Computed values

## one molybdenum atom incorporated on the titanium sublattice of Ti₅Si₃ at 3.8 Å below the Si/Ti-terminated (0001) face
RPBE on rescaled rev-vdW-DF2 geometries results
remark: the same calculation in rev-vdW-DF2 missed its lab check on pure metals
substitution energy E_sub (Mo on the Ti site, elemental solid reference states): 0.17 eV

## the reaction C2H6* → 2 CH3* on Al/Ru-terminated RuAl(110)
RPBE//rev-vdW-DF2 results
remark: only an estimate, as no saddle converged; the reactant is unbound in this method, so this means little
activation energy (Ea) relative to the adsorbed reactant state: 2.57 eV

## single interstitial Ti atom in a-Ga₂O₃, Fermi level at mid-gap
DD-PBE0 on r²SCAN geometries results
remark: not checked against measurements; a learned potential made the glass
ground-state charge state: 4 e

## α-cristobalite SiO2(101) with 4.9 single silanols per nm², reaction O-AlMeCl* + H → O-AlCl(CH2)* + H2 (hydrogen abstraction by a radical; following O-H* + AlMe2Cl → O-AlMeCl* + CH4; the grafted Al is bonded to one O and one OH of the surface), 1.63 nm² cell
transition-state theory on r²SCAN+rVV10 results
remark: not checked against measurements
log10 of the pseudo-first-order rate constant (s⁻¹) for reaction of a free site with the gas at 1 Torr and 100 °C: 3.8
log10 of the pseudo-first-order rate constant (s⁻¹) for reaction of a free site with the gas at 1 Torr and 200 °C: 3.9
log10 of the pseudo-first-order rate constant (s⁻¹) for reaction of a free site with the gas at 1 Torr and 300 °C: 3.9
log10 of the pseudo-first-order rate constant (s⁻¹) for reaction of a free site with the gas at 1 Torr and 400 °C: 3.9

## strontium and tin co-doped zinc blende GaN, 4.17 at.% Sr and 4.17 at.% Sn on the cation sublattice, stress-free, one quasi-random Ga44Sr2Sn2N48 cell
r²SCAN+rVV10 results
effective CN of Ga: 4.0
mean bond length of gallium atoms: 1.951 Å
effective CN of Sn: 4.0
mean bond length of tin atoms: 2.057 Å
effective CN of Sr: 4.0
mean bond length of strontium atoms: 2.336 Å

## amorphous In-Ga-Zn-O (In:Ga:Zn = 1:1:4), O atom (neighbours Zn at 1.96 Å (which has 4 O), In at 2.09 Å (4 O), In at 2.12 Å (4 O), Zn at 2.45 Å (4 O); 2.56 Å from the defect) at an O vacancy holding one H (charge +1; as H on metal; the missing O was bonded to 1 In, 1 Ga and 2 Zn; nearest metals Ga at 1.8 Å, Zn at 2.0 Å, In at 2.5 Å, Zn at 2.6 Å and Ga at 3.2 Å)
r²SCAN ΔSCF results
remark: not checked against measurements; a learned potential made the glass; without the cell's charged background, about 0.2 eV higher per unit of positive charge
O 1s XPS binding energy shift vs. the mean over O atoms in the defect-free film: 0.91 eV

## HfCl₂F₂ + HF → HfClF₃ + HCl (gas-phase protonolysis)
r²SCAN-D4//ωB97X-D3(BJ) results
remark: the same calculation in ωB97M-V missed its lab check on transition metals' reaction enthalpies
heat of reaction ΔH at 298 K: -25.1 kJ mol⁻¹

## H transfer to the surface, BH₂OC(CF₃)(CHC(CF₃)(O))* → BHOC(CF₃)(CHC(CF₃)(O))* + H*, on Ru(0001)
harmonic transition-state theory on optB88-vdW//rev-vdW-DF2 results
remark: the same calculation in rev-vdW-DF2 missed its lab check on barriers; a lower, chelated state may have been missed; DFT didn't follow the whole path
log10 k_fwd (s⁻¹) at 200 °C: 11.7
log10 k_fwd (s⁻¹) at 300 °C: 11.8
log10 k_fwd (s⁻¹) at 400 °C: 11.9

## amorphous In-Ga-Zn oxide (In:Ga:Zn = 5:1:6), O atom (bonded to 2 In and 2 Zn; to 3 In and 1 Zn without the defect; 3.22 Å from the defect) at interstitial H (charge -1; as a hydroxyl; nearest metals Zn at 2.3 Å, Zn at 2.4 Å, Zn at 2.5 Å, In at 2.9 Å and Zn at 2.9 Å)
HSE06 on r²SCAN geometries results
remark: such values missed their lab check; a learned potential made the glass; it may ionize in a larger cell; metals trap two of the electrons, and in HSE06 such forms are almost never as stable as charge +1; includes a lasting rearrangement of the glass
C_Q (e²qQ/h) of ¹⁷O: -2.64 MHz

## TiSi2 (Cmcm), free-standing 2.25 nm thick (010) film, 16 atomic layers, both faces Si-terminated and cut 1.99 Å above the next Ti layer
RPBE on rescaled r²SCAN geometries results
DOS at EF: 0.419 states/(eV atom)

## single interstitial Ir atom in a-CaMgSi₂O₆, charge 0, mean over cells' lowest sites
HSE06 on r²SCAN geometries results
remark: not checked against measurements; a learned potential made the glass
solution energy (atomic Ir reference): -2.62 eV

## Si₄₆N₃₂C₂₆H₂₈ model of a-SiCN:H at 21 at% H, reaction Si-C + H2 → Si-H + H-C of one molecule with one Si-C bond, mean over 3 typical bonds
r²SCAN+rVV10 results
remark: this method missed its lab check on reaction energies; the glass is a bond-switching model; this glass's gap and easiest reactions may be those of defects
energy change on reaction, starting from the free gas and the gas-free glass (negative when favoured): 1.61 eV

## SiO2 on GaN(1-100), O atom (bonded to 1 Si at 1.65 Å and 2 Ga at 1.91 to 2.19 Å; 4.8 Å from the defect's centre; 0.8 Å into the amorphous SiO2 from the interface) at an N vacancy (charge +3; 3.4 Å into the GaN from the interface) in a stack
r²SCAN ΔSCF on HSE06 geometries results
remark: atoms' shifts narrowly missed their lab check; one small model of the interface; not converged with the cell's size
O 1s core-level shift (CLS) referenced to the same atom in the defect-free cell: 1.88 eV

## cubic gallium monoarsenide, defect pair of a Be-for-Ga substitution and an O-for-As substitution (Be_Ga–O_As), charge 0, atom: Be with 3 As at 2.21 Å, part of the defect
r2SCAN results
net Bader charge on Be in the ground state: 1.55 e

## molybdenum monophosphide (MoP) (P6̄m2), In diffusion via vacancies, on P's site, paired with a vacancy of P, rich limits set by the pure elements or spontaneous vacancies, ignoring other compounds
RPBE on r²SCAN geometries results
remark: the same calculation in r2SCAN missed its lab check; diffusion in real samples may be far faster
Q with thermal equilibrium vacancies (Mo-rich limit): 3.32 eV
Q with thermal equilibrium vacancies (P-rich limit): 4.57 eV

## In₂O₃ in the amorphous phase, In atom (bonded to 6 O; 3.94 Å from the defect) at an O vacancy (charge +2; the missing O was bonded to 3 In; nearest metals In at 2.2 Å, In at 2.4 Å, In at 2.6 Å, In at 3.0 Å and In at 3.4 Å)
r2SCAN results
remark: not checked against measurements; a learned potential made the glass; without the cell's charged background, about 0.2 eV higher per unit of positive charge; with the core hole its sign may differ
initial-state In 1s binding energy relative to the average for indium in the defect-free film: 0.15 eV
initial-state In 1s core-level shift (CLS) from the same atom's binding energy in the pristine structure: -0.09 eV

## the gas-phase ligand exchange Hf(CH3O)4 + SiH2Cl2 → Hf(CH3O)3Cl + SiH2ClOCH3
transition-state theory with Eckart tunneling on ωB97M-V//ωB97X-D3(BJ) results
remark: not checked against measurements; overstated, as the saddle lies below the reactants
log₁₀ reaction probability per collision (100 °C, high-pressure limit): -2.7
log₁₀ reaction probability per collision (200 °C, high-pressure limit): -3.3
log₁₀ reaction probability per collision (300 °C, high-pressure limit): -3.7
log₁₀ reaction probability per collision (400 °C, high-pressure limit): -4.0

## amorphous In-Ga mixed oxide with a molar In-to-Ga ratio of 3:1, O atom (bonded to 3 In and 1 Ga; 3.03 Å from the defect) at an O vacancy (charge +2; the missing O was bonded to 2 In and 1 Ga; nearest metals Ga at 2.3 Å, In at 2.5 Å, In at 2.5 Å, Ga at 2.6 Å and In at 2.9 Å)
r2SCAN results
remark: such values missed their lab check; a learned potential made the glass
C_Q (e²qQ/h) of ¹⁷O: -3.58 MHz
ηQ: 0.78

## GeSe₂ glass, reaction Ge-Se + H2O → Ge-OH + H-Se of one molecule with one Ge-Se bond, at one 2.34 Å bond picked for a low transition state, with the attacked Ge bonded to 4 Se, and the leaving Se to 2 Ge at an angle of 103° to the bond
PBE0-D3(BJ) on r²SCAN+rVV10 geometries results
remark: a learned potential made the glass; the highest of 2 saddles
calculated Eg (Γ point, TS): 2.31 eV

## clean m-HfO₂(001), surface O atom (bonded to 2 Hf, and to B of the adsorbate; 0.1 Å above the adsorbate-free surface's top heavy atom; one of 2 alike) beside reacted BF3 (split into BF2 (on Hf and O) and F (on Hf)), coverage 0.95 per nm²
HSE06 ΔSCF on r²SCAN+rVV10 geometries results
remark: its lab check passed, but had no case like this; the surface is metastable, as it has a lower form; other products may be lower
O 1s core-level binding energy (CLBE, from the surface's pre-adsorption vacuum level, aligned to one measured peak): 536.74 eV
EB(O 1s) − EB(substrate O 1s): 0.70 eV

## m-zirconium(IV) oxide, defect pair of a Mg-for-Zr substitution and a Si-for-Zr substitution (Mg_Zr–Si_Zr), charge -1, spin 1/2, about C1 symmetry, nucleus: O with 3 Zr at 2.09 to 2.17 Å, 2.71 Å from the atom with the most spin
HSE06 results
remark: this charge is never the stable one
PAW-sphere p spin population of the atom: 0.032 electrons

## hydroxylated hexagonal La₂O₃(0001) (10.0 OH/nm²), O atom (bonded to H and C; donating an H bond to O) of intact adsorbed acetic acid, coverage 0.83 per nm²
HSE06 ΔSCF on r²SCAN+rVV10 geometries results
remark: not checked against measurements; one of several forms of this termination; the surface is metastable, as it has a lower form; at best metastable, as a reacted form is lower; a bond of the surface opens; a little less sure, as it converged slowly
O 1s binding energy shift relative to O bonded to H and C in gas-phase AcOH: -4.51 eV

## amorphous In-Ga-Zn-O (In:Ga:Zn = 3:1:1), In atom (with a share of the trapped electrons; neighbours O at 2.12, 2.16 and 2.25 Å; nearest metal Zn at 2.80 Å; 1.58 Å from the defect) at an O vacancy with one H 2.2 Å away (charge -1; as H on metal; the missing O was bonded to 2 In and 1 Zn; the metals nearest to the vacant site are In at 1.6 Å, Zn at 1.7 Å, In at 2.4 Å, Ga at 3.3 Å and In at 3.5 Å)
r2SCAN results
remark: a learned potential made the glass; it may ionize in a larger cell; metals trap two of the electrons, and in HSE06 such forms are almost never as stable as charge +1
change in s-orbital occupation in the atomic sphere relative to the same atom in the defect-free structure: 0.20

## amorphous In-Ga-Zn-O (In:Ga:Zn = 2:3:1), O atom (bonded to 1 In, 1 Ga and 1 Zn; 2.85 Å from the defect) at an O vacancy (charge +2; the missing O was bonded to 2 In, 1 Ga and 1 Zn; nearest metals In at 2.1 Å, Ga at 2.2 Å, In at 2.3 Å, Zn at 2.6 Å and In at 3.2 Å)
LAK on r²SCAN geometries results
remark: such values missed their lab check; a learned potential made the glass
C_Q (e²qQ/h) of ¹⁷O: 3.07 MHz

## dissociative step O₂* → 2 O* on the Ir(211) slab precovered to 1.6 MeCp nm⁻², 1.82 nm² cell
rev-vdW-DF2 results
remark: this method missed its lab check on clean surfaces' barriers; no saddle was found on the path
peak energy of the proposed pathway relative to the adsorbed products at infinite separation: 2.63 eV

## the reaction Si3H8* → SiH3SiH2SiH2* + H* on Si-terminated tetragonal MoSi2(112) precovered with 4.0 PF3 per nm², 1.24 nm² cell
rev-vdW-DF2 results
remark: this method missed its lab check on clean surfaces' barriers; the layer has a lower arrangement that the search missed; the surface itself rearranges; counts from the reactant's rearranged layer; the top may be too high, as its layer is in a higher form than the reactant's; the search may have missed a lower arrangement of the layer
ETS relative to the gas-phase reactant: -0.11 eV
transition-state energy relative to that on the clean surface, both referenced to the gas phase: 0.14 eV

## Rh(111) (clean surface), intact adsorbed MoOCl4, coverage 1.01 per nm²
r²SCAN on r²SCAN+rVV10 geometries results
remark: at best metastable, as a reacted form is lower
adsorbate-modified work function: 5.47 eV

## alpha-quartz germanium(IV) oxide, defect pair of an Al-for-Ge substitution and a N-for-O substitution (Al_Ge–N_O), charge +1, C1 symmetry
r2SCAN results
N–O bond length at the defect: 1.336 Å
net integrated spin magnetization: 1 μB

## rutile TiO2 (P42/mnm), Ir on Ti's site, charge +3, spin 1, about D2h symmetry, nucleus: Ir with 6 O at 1.88 to 1.89 Å, part of the defect and with the most spin
DD-PBE0 on HSE06 geometries results
remark: transition-metal guests' couplings missed their lab check; the ground state is unsure; much of the isotropic part may be the PAW potential's error; the PAW potential made test molecules' isotropic parts too large; the orbital term is left out, and may be large; the isotropic part lacks core polarization
¹⁹³Ir isotropic hyperfine parameter a: -66.7 MHz

## ordered GeSe₀.₇₅S₀.₂₅ (P1̄), N-for-S substitution (N_S), an ordered alloy
HSE06 results
remark: this charge state isn't settled
minimum N–Ge interatomic distance in charge state +1: 1.86 Å
Δr(N) from the lattice site, q = +1: 0.47 Å

## zinc-blende gallium monophosphide, defect pair of a N-for-P substitution and a P monovacancy (N_P–V_P), charge +3, Cs symmetry, local vibrational mode: the 3rd highest of 3
RPBE at r²SCAN's lattice results
harmonic vibrational frequency (64-site supercell, single k-point): 422 cm⁻¹

## F/AlN(0001) at θ = 0.75 F per surface Al, surface Al atom (bonded to H and 3 N; 1.9 Å below the adsorbate-free surface's top heavy atom) beside intact adsorbed SiH4, coverage 1.00 per nm²
PBEsol ΔSCF on r²SCAN+rVV10 geometries results
remark: its lab check passed, but had no case like this; the slab has an unscreened polarization field; the slab's own field lowers the top's lines by roughly 0.55 eV against the substrate's; its calibration, in a metal, may not carry over; a bond of the surface opens
Al 2p3/2 core-level binding energy (CLBE, from the surface's pre-adsorption vacuum level, aligned to one measured peak): 80.12 eV